Calculated properties

We ran WC on a sheet of ordered GeS$_{0.5}$Se$_{0.5}$ (biaxial in-plane strain ε = -1%) and found that its ionization potential is 4.23 eV.
We ran GGA-PBEsol on a sheet of bismuth telluride Bi$_2$Te$_3$ and found that its ionization potential is 5.39 eV.
When a sheet of Cd1 Mo1 O6 Se1 (biaxial in-plane strain ε = +3%) is calculated with r²SCAN, the ionization potential is 8.85 eV.
We ran r²SCAN on a sheet of ordered GaSe$_{0.5}$S$_{0.5}$ (remark: doubtful) and found that its ionization potential is 6.34 eV.
We ran PBE+D4 on a sheet of InTe and found that its ionization potential is 5.47 eV.
When a sheet of HfZrSnSe6 is calculated with r2SCAN+SOC, the ionization potential is 6.04 eV.
When a sheet of S1 Se1 Sn1 is calculated with LDA (remark: doubtful), the ionization potential is 6.14 eV.
When a sheet of Pb1 S2 Se2 Sn3 (biaxial in-plane strain ε = -0.75%) is calculated with PBE0@PBE (remark: doubtful), the ionization potential is 4.94 eV.
We ran HSE06@PBE on a sheet of Hf2SnS3Se3 (+1.5% biaxial strain in its plane) and found that its ionization potential is 6.59 eV.
When a sheet of indium sulfide InS (+0.75% in-plane uniaxial strain perpendicular to the shortest lattice vector) is calculated with GGA-PBEsol, the ionization potential is 6.34 eV.
When a sheet of In2SeS is calculated with PBEsol+D3, the ionization potential is 6.16 eV.
When a sheet of BiSb5Te9 (-2% uniaxial strain in its plane, at right angles to a shortest lattice vector) is calculated with revPBE, the ionization potential is 4.93 eV.
When a sheet of B1 C1 Ga1 O1 is calculated with GGA-PBEsol (remark: doubtful), the ionization potential is 6.03 eV.
When a sheet of ordered ScPSe$_{0.5}$S$_{1.5}$Te is calculated with HSE06 (remark: doubtful), the ionization potential is 6.55 eV.
When a sheet of S1 Se1 Zr1 is calculated with r²SCAN, the ionization potential is 6.08 eV.
When a sheet of Ge1 P1 is calculated with HSE06, the ionization potential is 6.01 eV.
We ran LDA on a sheet of Bi1 S6 Sb3 (biaxial in-plane strain ε = -0.8%) and found that its ionization potential is 5.94 eV.
We ran PBE+U on a sheet of Cl1 I1 Ni1 (remark: doubtful) and found that its ionization potential is 5.58 eV.
We ran BLYP on a sheet of ordered AlTe$_{0.25}$Se$_{0.25}$S$_{0.5}$ (remark: doubtful) and found that its ionization potential is 5.44 eV.
We ran PW91 on a sheet of SnScSbTe4 (remark: doubtful) and found that its ionization potential is 4.55 eV.
When a sheet of PbSnNF (+2.4% biaxial strain in its plane) is calculated with GGA-PBE (remark: doubtful), the ionization potential is 4.84 eV.
We ran HSE06@PBE on a sheet of Ge1 Sb2 Se2 Te2 (-0.75% uniaxial strain along the shortest lattice vector) (remark: doubtful) and found that its ionization potential is 6.14 eV.
We ran LAK on a sheet of indium selenide InSe and found that its ionization potential is 6.19 eV.
When a sheet of O1 S2 Sb2 is calculated with LDA, the ionization potential is 5.59 eV.